First-principles data

compound, space group, system, theory, remark, result
a-InGaZnO4 functionalized with OH at 6.9 groups/nm², -, "N atom (in C12H33HfN4; bonded to H, 2 C and Hf) of reacted Hf(NEtMe)4 (turned into C12H33HfN4 (with H from the slab, on Ga and O)), surface coverage 0.43 nm⁻²", r2SCAN ΔSCF on r2SCAN+rVV10 geometries, "not checked against measurements; one small patch, and a learned potential made the glass; the surface is metastable, as it has a lower form; other products may be lower", core-level N 1s binding-energy shift (relative to N bonded to 2 C and Hf in gaseous Hf(NEtMe)4) 1.67 eV; initial-state part of the N 1s shift (relative to N bonded to 2 C and Hf in gaseous Hf(NEtMe)4) 1.91 eV; final-state (screening) part of the N 1s shift (relative to N bonded to 2 C and Hf in gaseous Hf(NEtMe)4) -0.24 eV
interstitial H near the pseudomorphic In0.5Ga0.5As/InP(001) interface, -, "d = 3.1 Å from interface 1 into In0.5Ga0.5As, 1 As bond(s) for q = +1, 1 Ga bond(s) for q = -1", DFT (r2SCAN), one site in one model; the same calculation in HSE06 missed its lab check, effective correlation energy U (charge 0) -0.61 eV
Zn adatom on Os(0001), -, -, r2SCAN+rVV10, this method missed its lab check on barriers, hopping diffusion barrier in the easiest direction 0.137 eV
Ti2AlN, P6_3/mmc, Pd_{Al} center, optB86b-vdW on r2SCAN geometries, not checked against measurements, solution energy (against bulk Pd and bulk Al) 0.03 eV